hexagonal AgCo2Pd [P-6m2, No. 187], uniaxial strain ε = +0.8% along [1-100]
functional: EAM (force field)
atomic volume: 13.8 Å³/atom

cubic BaO6SrTiZr [F-43m, No. 216]
functional: DFT-PBEsol
atomic volume: 13.3 Å³/atom